Relaxed structures from a DFT study of PH3 adsorbed on Al/Ru-terminated RuAl(110)

They can include metastable forms and reference structures, such as a clean host or a free molecule. Learned potentials proposed many of the starting structures, and made any amorphous part.

A slab (Al32H3PRu32), relaxed in rev-vdW-DF2 with the first 32 atoms held:
68
Lattice="10.3674 0 0 -3.4558 9.7744 0 0 0 22.5" pbc="T T F"
Ru 0.864 1.222 6
Al 3.456 1.222 6
Ru 6.048 1.222 6
Al 8.639 1.222 6
Al 0 3.665 6
Ru 2.592 3.665 6
Al 5.184 3.665 6
Ru 7.776 3.665 6
Ru -0.864 6.109 6
Al 1.728 6.109 6
Ru 4.32 6.109 6
Al 6.912 6.109 6
Al -1.728 8.553 6
Ru 0.864 8.553 6
Al 3.456 8.553 6
Ru 6.048 8.553 6
Al 0 0 8.116
Ru 2.592 0 8.116
Al 5.184 0 8.116
Ru 7.776 0 8.116
Ru -0.864 2.444 8.116
Al 1.728 2.444 8.116
Ru 4.32 2.444 8.116
Al 6.912 2.444 8.116
Al -1.728 4.887 8.116
Ru 0.864 4.887 8.116
Al 3.456 4.887 8.116
Ru 6.048 4.887 8.116
Ru -2.592 7.331 8.116
Al 0 7.331 8.116
Ru 2.592 7.331 8.116
Al 5.184 7.331 8.116
Ru 0.873 1.216 10.21
Al 3.466 1.234 10.211
Ru 6.061 1.215 10.211
Al 8.649 1.234 10.208
Al -0.008 3.654 10.209
Ru 2.579 3.672 10.21
Al 5.173 3.653 10.21
Ru 7.767 3.672 10.21
Ru -0.854 6.098 10.21
Al 1.738 6.123 10.227
Ru 4.327 6.104 10.216
Al 6.92 6.124 10.21
Al -1.736 8.539 10.211
Al 3.446 8.539 10.228
Ru 0.857 8.558 10.215
Ru 6.036 8.562 10.211
Ru 2.587 0.004 12.283
Ru 7.796 0.032 12.287
Ru -0.863 2.446 12.311
Al 1.733 2.441 12.34
Ru 4.32 2.445 12.315
Al 6.907 2.449 12.34
Ru 0.844 4.861 12.291
Al 3.447 4.895 12.333
Ru 6.051 4.885 12.282
Al 8.634 4.892 12.34
Al 0.007 7.328 12.331
Al 5.171 7.335 12.336
Ru 7.774 7.331 12.315
Al -3.451 9.772 12.34
Al 1.733 9.766 12.334
Ru 2.59 7.333 12.437
P 2.609 7.346 14.735
H 3.354 6.373 15.464
H 1.401 7.199 15.478
H 3.096 8.478 15.452

A slab (Al32H3PRu32), relaxed in rev-vdW-DF2 with the first 32 atoms held:
68
Lattice="10.3674 0 0 -3.4558 9.7744 0 0 0 22.5" pbc="T T F"
Ru 0.864 1.222 6
Al 3.456 1.222 6
Ru 6.048 1.222 6
Al 8.639 1.222 6
Al 0 3.665 6
Ru 2.592 3.665 6
Al 5.184 3.665 6
Ru 7.776 3.665 6
Ru -0.864 6.109 6
Al 1.728 6.109 6
Ru 4.32 6.109 6
Al 6.912 6.109 6
Al -1.728 8.553 6
Ru 0.864 8.553 6
Al 3.456 8.553 6
Ru 6.048 8.553 6
Al 0 0 8.116
Ru 2.592 0 8.116
Al 5.184 0 8.116
Ru 7.776 0 8.116
Ru -0.864 2.444 8.116
Al 1.728 2.444 8.116
Ru 4.32 2.444 8.116
Al 6.912 2.444 8.116
Al -1.728 4.887 8.116
Ru 0.864 4.887 8.116
Al 3.456 4.887 8.116
Ru 6.048 4.887 8.116
Ru -2.592 7.331 8.116
Al 0 7.331 8.116
Ru 2.592 7.331 8.116
Al 5.184 7.331 8.116
Ru 0.862 1.226 10.199
Al 3.457 1.221 10.215
Ru 6.048 1.216 10.207
Al 8.64 1.22 10.214
Al 5.171 3.646 10.211
Al -0.002 3.667 10.212
Ru 2.587 3.666 10.199
Ru 7.762 3.673 10.219
Ru -0.875 6.119 10.219
Al 1.73 6.109 10.214
Ru 4.331 6.097 10.213
Al 6.913 6.108 10.248
Ru 6.062 8.546 10.213
Al -1.714 8.571 10.211
Ru 0.869 8.554 10.207
Al 3.458 8.551 10.207
Ru 2.583 0.013 12.342
Al 5.174 0.007 12.343
Al 10.345 0.002 12.323
Ru -0.839 2.43 12.304
Al 1.737 2.438 12.331
Ru 4.305 2.449 12.342
Al 6.947 2.409 12.315
Al -1.669 4.846 12.306
Ru 0.885 4.869 12.304
Al 3.446 4.908 12.324
Al 0.045 7.309 12.315
Ru 2.597 7.342 12.3
Al 5.155 7.35 12.299
Ru 4.311 9.766 12.3
Ru 6.053 4.868 12.46
Ru -2.572 7.331 12.46
H 5.53 3.416 13.355
H -1.381 8.312 13.352
P 7.077 5.992 14.11
H 7.801 5.467 15.245
